With LC-ωPBE-D3(BJ)/SMD//B3LYP-D4, we obtain for Si–N bond cleavage by F⁻ in the silicon nitride cluster model Si(OH)3-NH2 in aqueous solution (plus 3 explicit H2O, etchant conc. 1 M, proceeding associatively) (remark: this method missed its lab check) a Gibbs free energy of the third intermediate (adduct) relative to the separated reactants at 25 °C of 12.5 kJ mol⁻¹, a fourth transition-state free energy with respect to infinitely separated reactants (silicon–nitrogen bond cleavage, 25 °C) of 24.2 kJ mol⁻¹ and a relative free energy of the product complex (PC) at 25 °C, with the sum of the isolated reactants set to zero of -11.5 kJ mol⁻¹.

With CCSD(T)//ωB97X-D3(BJ), we obtain for the gas-phase dissociative ionization e⁻ + SnMe(OH) → Sn(OH)⁺ + CH3 + 2 e⁻ (remark: not checked against measurements) a minimum energy thermochemically required for the reaction at 0 K of 9.19 eV.

With LDA on r2SCAN+rVV10 geometries, we obtain for an orthorhombic (Pca2_1) Hf0.5Zr0.5O2(001) ferroelectric capacitor with Mo(110) electrodes at zero bias (film: 6 cation layers, ordered alloy, single domain, electrodes: BCC Mo strained to film, interfaces: abrupt, polarization reference: cubic fluorite) (remark: not checked against measurements; the film is so thin that its interfaces distort its middle) an internal electric field along the film normal (positive along the polarization) of -1.1 MV/cm.

With DFT-r2SCAN, we obtain for an O atom (neighbours Zn at 2.01 Å (which has 4 O), In at 2.15 Å (5 O), Zn at 2.22 Å (4 O), In at 2.22 Å (4 O); 3.47 Å from the defect) at an O vacancy (charge +1; the missing O was bonded to 4 In; nearest metals In at 2.1 Å, In at 2.2 Å, In at 2.5 Å, In at 2.6 Å and In at 3.6 Å) in amorphous 3:1:1 indium-gallium-zinc oxide (remark: a learned potential made the glass; the structure isn't a minimum in HSE06; this form is never the stable one in HSE06) a local s spin magnetization inside the PAW sphere of 0.009 electrons and a np↑ − np↓ within the atomic PAW sphere of 0.093 electrons.

Calculations on a vacancy of Ta in amorphous Ta2N (mean over sites) with RPBE on r2SCAN geometries (remark: not checked against measurements; a learned potential made the glass; sites were chosen for an easy hop of the host's atom) yield an E_form with bulk Ta as the reference of 1.93 eV.

Calculations on a vacancy on the In sublattice of indium gallium zinc oxide (ZnInGaO4) in R3m (ordered host, 1×10²⁰ defects per cm³ in charge state -3, at 300 K, within the RTA, excluding free-carrier scattering) with r2SCAN + T-matrix and Boltzmann transport (remark: this method missed its lab check on dopants that give free carriers; the defect's scattering is probably a little low; the real, disordered material conducts heat much less well; a lower structure may have been missed; this charge state may not be the stable one) yield a phonon frequency at 50% cumulative lattice thermal conductivity of 1.3 THz and a phonon mean-free-path threshold below which 50% of heat conduction occurs of 200 nm.

Calculations on SiH2Cl2 on clean α-Al2O3(0001) (coverage 0.73 per nm², reacted: split into SiH2 (on O) and 2 × Cl (on Al), 2 Si-Cl bonds opened) with HSE06-D3//r2SCAN+rVV10 (remark: not checked against measurements; other products may be lower) yield a ΔE_ads, reactive, from the gas phase (exothermic < 0) of -3.34 eV.

Calculations on the reaction PH3(g) + H* → PH2* + H2(g) (exchange with a surface group; the two bonds swap partners) at a surface Ge atom next to Si on Si(001) surface with a 2×1 surface unit cell and H termination (2.36 nm² supercell) with RPBE//r2SCAN+rVV10 (remark: not checked against measurements) yield an activation barrier relative to the adsorbed state of 2.00 eV, an apparent barrier referenced to separated reactants of 2.22 eV, a reverse barrier from the adsorbed products of 2.29 eV and a maximum uphill energy along the full pathway through desorption, from any state to any later one of 2.22 eV.

Calculations on the gas-phase reaction Zr(OiPr)4 → ZrH(OiPr)3 + Me2CO with PBE0-D3(BJ)//ωB97M-V (remark: not checked against measurements; the saddle lies below the separated products) yield a one-step activation enthalpy at 298 K of 185.3 kJ mol⁻¹.

With DFT (LDA), we obtain for w-GaN:Sc with Sc at 41.7% of cation sites ((0001)-oriented film at 0% epitaxial strain, biaxial, one Ga28Sc20N48 special quasirandom structure, uniform switching through the hexagonal layered (h-BN-type) phase) (remark: the same calculation in r2SCAN+rVV10 missed its lab check; real films switch at far lower fields) an ideal coercive field from the steepest point of the switching energy profile, forward of 20.2 MV/cm and an intrinsic coercive field from the maximum slope of the switching path, backward of 20.2 MV/cm.

Calculations on W(CH3)4 on W(110) with rev-vdW-DF2 yield a Bader charge on the adsorbate (net) of -1.01 e, a work function shift on adsorption at 1 adsorbate per 1.14 nm² of -0.85 eV and a largest harmonic frequency of the adsorbed species of 3022 cm^-1.

With transition-state theory on r2SCAN+rVV10, we obtain for HfCl4 adsorbed on a full inhibitor layer of methanethiol (bound by MeSH → CH3S* + ½ H2; 6.3 per nm²) on bare (0001) face of ruthenium (surface cell area 1.57 nm²) (remark: not checked against measurements; the inhibitors move aside, over an unknown barrier; with estimated vibrations) an activation energy for molecular desorption from the Arrhenius equation at 250 °C of 1.17 eV, a log10 A (s⁻¹), molecular desorption, 250 °C of 17.6, a log10 k_des (k_des in s⁻¹) for desorption of the intact molecule at 150 °C of 3.6, a log10 k_des (k_des in s⁻¹) for desorption of the intact molecule at 250 °C of 6.3 and a log10 k_des (k_des in s⁻¹) for desorption of the intact molecule at 350 °C of 8.1.

Calculations on HfCp(NMe2)3 adsorbed on bare C54-TiSi2(001) (adsorbed as the whole molecule, 0.64 per square nanometre) with rev-vdW-DF2 (remark: partly dissociated, with a bond stretched by over 18%; the thin slab distorts; the surface is metastable, as it has a lower form) yield a d_min(N_ads-Ti_surf) of 2.19 Å.

Calculations on the point defect H_P in zinc-blende aluminum phosphide in F-43m (defect charge +2, H in a relaxed off-site position, scattering by free carriers excluded, 1e20 defects per cm³) with HSE06 (partly with r2SCAN force constants) + T-matrix and Boltzmann transport (remark: the same calculation in r2SCAN missed its lab check on dopants that give free carriers) yield a lattice thermal conductivity κL at 300 K in the mass-only approximation for defect scattering of 81.0 W m-1 K-1.

With B2GP-PLYP-D3(BJ)//ωB97X-D3(BJ), we obtain for the gas-phase dissociative ionization e⁻ + InCl2(NEtMe) → InCl2⁺ + NEtMe + 2 e⁻ (remark: not checked against measurements) a minimum energy thermochemically required for the reaction at 0 K of 10.54 eV.

Calculations on loss of one Br atom from adsorbed SiBrI to the surface, forming SiI* and Br*, on Si-terminated WSi2(112) in the tetragonal phase with harmonic transition-state theory on optB88-vdW//rev-vdW-DF2 (remark: the same calculation in rev-vdW-DF2 missed its lab check on barriers) yield a log10 kf(200 °C) in s⁻¹ of 9.3, a log10 kf(300 °C) in s⁻¹ of 9.8, a log10 kf(400 °C) in s⁻¹ of 10.2 and a log10 of the reverse reaction rate per site in s⁻¹ at unit coverages and 300 °C of 7.0.

Calculations on the C_Al defect 2.1 Å beneath the Al/Ni-terminated (110) surface of NiAl (structural relaxation displaces carbon from the site) with r2SCAN+rVV10 on rescaled rev-vdW-DF2 geometries (remark: the same calculation in rev-vdW-DF2 missed its lab check on pure metals; metastable, as a structure with a displaced host atom lies lower) yield a reaction energy for C substitution on the Al site, consuming CH4(g) and producing 2 H2(g) and Al(s) of 5.04 eV.

With r2SCAN+rVV10, we obtain for wurtzite AlN with In on 8.33% of the cation sites ((0001) film at +3% biaxial strain, one quasi-random Al44In4N48 cell) (remark: not checked against measurements) a longitudinal acoustic velocity along c (open circuit) of 9.66 km s⁻¹.

Calculations on one added water molecule (whole or as two hydroxyls) in amorphous Ga-Zn oxide (Ga:Zn = 5:1) (at a site beside a void where it rests at charge 0 as two hydroxyls, with O bonded to Ga at 1.93 Å, Ga at 2.11 Å, Ga at 2.11 Å, and O bonded to Ga at 1.93 Å, Ga at 1.97 Å) with DD-PBE0 (remark: a learned potential made the glass; not checked against measurements, and a related check on crystals missed; one site in one model) yield an energy difference ΔE (two hydroxyls minus intact molecule) of -0.15 eV.

Calculations on polar orthorhombic (Pca21) ZrO2 with La on 12.5% of the cation sites, Ti on 6.25% of the cation sites and compensating vacancies on 3.12% of the O sites (stress-free, one quasi-random Zr26La4Ti2O62 cell) with r2SCAN+rVV10 (remark: the polar phase is strongly distorted) yield a mean net Bader charge of La of 2.15 e, a mean net Bader charge of Zr of 2.68 e, a mean net Bader charge of Ti of 2.32 e and a mean net Bader charge of O of -1.34 e.

Calculations on RuCp adsorbed on Ru/Si-terminated CsCl-type RuSi(110) with rev-vdW-DF2 (remark: this method missed its lab check) yield a formation energy referenced to solid Ru and gas-phase CH4 and H2 of 5.36 eV.

Calculations on rutile TiO2 ((101) film at +3% biaxial strain, space group P1, the ideal rutile cell's axes, single domain at 0 K and fixed strain) with DFT-PBEsol (remark: the same calculation in r2SCAN+rVV10 missed its lab check; the field probably drives it into or near another form; undoped rutile TiO2 comes out much too soft) yield an out-of-plane dielectric constant between fields of ±1 MV/cm of 420, an induced out-of-plane polarisation at a field of 1 MV/cm, in the stiffer sense of 36.89 μC/cm² and an ESD (1 MV/cm, field normal to film, stiffer sense) of 20.40 J/cm³.

With DFT-r2SCAN, we obtain for a Ga atom (with a share of the trapped electrons; neighbours O at 1.88, 1.97, 1.98 and 1.99 Å; nearest metal Ga at 2.72 Å; 1.74 Å from the defect) at an O vacancy (charge 0; the missing O was bonded to 1 In and 2 Ga; nearest metals Ga at 1.6 Å, Ga at 1.7 Å, In at 2.2 Å, In at 3.3 Å and Ga at 3.5 Å) in amorphous In-Ga oxide (In:Ga = 1:2) (remark: a learned potential made the glass) a number of s electrons gained within the atom's sphere on introducing the defect of 0.05.

Calculations on the band of the torsion of OH bonded to Si (one mode per cell) at the reacting site before the step O-H* + SiMe2(NMe2)2 → O-SiMe(NMe2)2* + CH4 on amorphous SiO2 with 4.1 OH per nm² (1.5 nm² cell) with r2SCAN+rVV10 (remark: not checked against measurements; one small patch, and a learned potential made the glass; less sure, as it couples to atoms that were held) yield an infrared band strength per cell for out-of-plane polarisation of 22 km/mol.